Calculations on PtAg3HgCu3 [Pmmm] with r2SCAN yield a density of 12.32 g/cm^3, a mean NN distance of 2.742 Å, a unit cell dimension a of 3.929 Å, a unit-cell edge length b of 4.005 Å, a length of lattice vector c of 7.793 Å and a mean separation ⟨d⟩ between mercury and its 12 closest neighbors of 2.801 Å.
Calculations on a (1 0 0)-oriented Li2SrAsH surface [Cmcm] (slab thickness = 6.3 Å) with r2SCAN+SOC yield a CBM depth below vacuum of 2.3 eV.
With HSE06, we obtain for Cd5HgS2Te4 [P3m1] a calculated max. energy gap near EF of 0.745 eV and a calculated HOMO-LUMO energy gap ΔEHL of 0.745 eV.
Calculations on magnesium on the zinc site (Mg_Zn) in CuZn2P2O8 [P-1] (1/4 substitution) with r2SCAN yield a calculated max. energy gap near EF of 2.417 eV and a calculated HOMO-LUMO energy gap ΔEHL of 1.721 eV.